DFT results

[PBEsol] Sc3SnB (Pm-3m), (110) surface: work function = 2.58 eV
[r²SCAN] Th2ScGa2(301) surface (P4/mbm, tetragonal): work function = 3.47 eV
[r²SCAN] ZrNb2Al4 (I4/mmm), (101) surface: work function = 4.53 eV
[r²SCAN] CoRu2B2(201) surface (P4/mbm, tetragonal): work function = 5.15 eV
[r²SCAN] ZrTi2Co3 (P4/mmm), (103) surface: work function = 4.05 eV
[r2SCAN+D4] Pa2CCl2(0001) surface (R-3m, rhombohedral): work function = 4.18 eV
[r²SCAN] Nb2Co3Ga(10-10) surface (P6_3/mmc, hexagonal): work function = 4.53 eV
[r²SCAN] YRh3P2(001) surface (C2/m, monoclinic): work function = 3.62 eV